DFT results

Task: estimate the HSE result for MnTl2Cl2Br4 (101) (I4/mmm) (slab thickness = 17.1 Å).
Answer: ionization potential (IP) 7.25 eV

Q: What does HSE give for the (100) surface of Si2GeSn (Ama2) (10.0 Å film, hydrogen-capped)?
A: The ionization potential (IP) is 4.80 eV.

Task: estimate the HSE result for the (100) surface of Co2Ge3O8 (C2/m) (4.8 Å film).
Answer: ionization potential (IP) 6.07 eV

Task: estimate the HSE result for a 2D sheet of CdTlFBr2 (P21/m) (layer count 2).
Answer: ionization potential (IP) 7.20 eV

Task: estimate the mBEEF result for Sr3SeTe2 (001) (Immm) (slab thickness = 13.8 Å).
Answer: ionization potential (IP) 4.70 eV

Q: What does LDA give for a sheet of In3SeF7 (P3m1) (2 layers) (remark: doubtful)?
A: The ionization potential (IP) is 7.28 eV.

Q: What does GGA-PBEsol give for Zn3CdS3Se (010) (Cm) (slab thickness = 3.9 Å)?
A: The ionization potential (IP) is 6.19 eV.

Q: What does HSE06+D3(BJ) give for a 2D sheet of Pt3V2S3Se7 (Cm) (layer count 2) (remark: doubtful)?
A: The ionization potential (IP) is 5.85 eV.

Task: estimate the r²SCAN result for AlGaP2 (11-20) (R-3m) (slab thickness = 9.6 Å).
Answer: ionization potential (IP) 5.34 eV

Task: estimate the r²SCAN result for KBr3 (10-10) (R-3m) (slab thickness = 10.7 Å).
Answer: ionization potential (IP) 6.25 eV

Task: estimate the HSE result for the (001) surface of KAl2NbO6 (C2/c) (8.5 Å film).
Answer: ionization potential (IP) 7.08 eV

Task: estimate the r²SCAN result for Mg2CaAsSb (11-20) (P3m1) (slab thickness = 6.7 Å).
Answer: ionization potential (IP) 4.62 eV

Q: What does HSE give for the (110) surface of SrCaO2 (P4/mmm) (12.4 Å film)?
A: The ionization potential (IP) is 4.47 eV.

Task: estimate the r²SCAN-L result for HgCs2F4 (001) (I4/mmm) (slab thickness = 21.4 Å).
Answer: ionization potential (IP) 4.86 eV

Task: estimate the HSE06+D3 result for a 2D sheet of Sb2S3 (P-1) (1L nanosheet).
Answer: ionization potential (IP) 6.12 eV

Task: estimate the r²SCAN result for TiCsTe2 (001) (C2/c) (slab thickness = 11.8 Å).
Answer: ionization potential (IP) 4.36 eV